| Formula | Symmetry | Case | Functional | Remark | Result |
|---|---|---|---|---|---|
| TiCl4 adsorbed on OH-terminated amorphous InGaZnO4 (6.9 OH nm⁻²) | - | adsorbed without dissociation, 0.86/nm² | RPA+rSE@PBEsol//r2SCAN+rVV10 | not checked against measurements; one small patch, and a learned potential made the glass; the surface is metastable, as it has a lower form; a bond of the surface opens | adsorption energy (negative if bound) -2.16 eV |
| yttrium- and fluorine-doped TiO2 anatase (1 Y in place of titanium and 1 F in place of oxygen in 16 formula units) | - | stress-free Pm cell, most stable ordering found, in the frame of the ideal anatase cell with a ≤ b | PBEsol on r2SCAN+rVV10 geometries | not checked against measurements | mean Born effective charge of O along a -3.05 e; mean Born effective charge of O along b -3.22 e; mean Born effective charge of O along c -2.81 e; mean Born effective charge of F along a -3.49 e; mean Born effective charge of F along b -0.88 e; mean Born effective charge of F along c -0.94 e |
| a-SiO2 with an OH site density of 4.1 sites/nm² | - | bis(tert-butylimido)bis(dimethylamido)molybdenum adsorbed on a full inhibitor layer of (dimethylamino)trimethylsilane (bound by SiMe3(NMe2) + H* → SiC3H9* + C2H7N; 2.8 per nm²), less one molecule per cell,, 1.45 nm² supercell | transition-state theory on r2SCAN+rVV10 | not checked against measurements; one patch of a glass that a learned potential made; the slab has a lower form; with estimated vibrations | log10 of the rate constant of molecular desorption in s⁻¹ (150 °C) 12.2 |
| Si(111) with one F on each top Si atom | - | etch step (*Si)3SiF + HF(g) → (*Si)2SiF2 + *SiH (HF breaking the Si-Si back bond), 1.15 nm² surface cell | r2SCAN+rVV10 | - | Si-F distance at the transition state (a bond that the reaction forms) 1.83 Å; Si-H distance at the transition state (a bond that the reaction forms) 1.86 Å; F-H distance at the transition state (a bond that the reaction breaks) 1.09 Å; Si-Si distance at the transition state (a bond that the reaction breaks) 2.82 Å; lower bound on the transition state's imaginary frequency 673 cm-1 |
| hydroxylated ZrO2(-111) in the monoclinic phase, with 4.5 bridging OH/nm² | - | reaction O-H* + RuO4 → O-RuO3(OH)*, 1.33 nm² supercell | optB88-vdW//r2SCAN+rVV10 | not checked against measurements; other bonds change too | reaction energy (from the separated reactants to the adsorbed products) -1.06 eV |
| reaction Zn(iPr-amd)(C2H5)* → Zn(C2H5)* + iPr-amd* on Cu(111) | - | iPr-amd: N,N'-diisopropylacetamidinate | rev-vdW-DF2 | this method puts whole depositions too far uphill | reaction energy (each species adsorbed separately) -0.21 eV |
| Os | P6_3/mmc, hexagonal | - | PBEsol + non-self-consistent spin-orbit coupling on rescaled r2SCAN geometries | not checked against measurements | bulk ballistic conductance per area at 300 K (along [0001]) 1.39 ×10¹⁵ S/m² |
| monoclinic HfO2 | P21/c | Te on O's site, on the O site with 4 Hf neighbours at a mean 2.20 Å, net spin 1 μB at charge +5 and 0 μB at charge +4, in a metastable form at charge +4 | HSE06 | it has rearranged away from the named sites; one charge is never the lowest (negative U); an unsure charge correction; such values missed their lab check | relaxation energy (charge +5, from the geometry of charge +4) 0.88 eV; Huang Rhys factor (charge +5, from the geometry of charge +4) 30; effective phonon energy (charge +5, along the +5/+4 configuration coordinate) 22 meV; relaxation energy (charge +4, from the geometry of charge +5) 0.94 eV; Huang Rhys factor (charge +4, from the geometry of charge +5) 32; effective phonon energy (charge +4, along the +5/+4 configuration coordinate) 23 meV |